Computed values

Crystal  Case  Functional  Remark  Result
hydroxylated α-cristobalite SiO2(101) (single silanols, 4.9 OH/nm²)  Ru atom (in CHO2Ru; bonded to 2 O, and to 2 O of the surface) of the adsorbed product of the step O-Ru(C5H5)* + HCOOH → O-Ru(O2CH)* + CpH (earlier: RuCp2 binds at O-H and loses Cp as CpH), coverage 0.61 per nm²  PBEsol ΔSCF on r2SCAN+rVV10 geometries  not checked against measurements; the product may have lower forms; about the mean of a spin-split line; less sure for a transition metal in a compound  core-level Ru 3d5/2 binding-energy shift (relative to Ru bonded to 10 C in gaseous RuCp2) 1.55 eV
bare monoclinic HfO2(-111)  surface O atom (bonded to 3 Hf, and to Ga of the adsorbate; 0.3 Å below the adsorbate-free surface's top heavy atom) beside the adsorbed product of the step GaEt3 → GaEt2* + Et*, coverage 0.76 per nm²  r2SCAN+rVV10  the product may have lower forms  shortest O–Hf bond length 2.16 Å; largest bonded O–Hf distance 2.39 Å; d(O–Ga_ads) 2.10 Å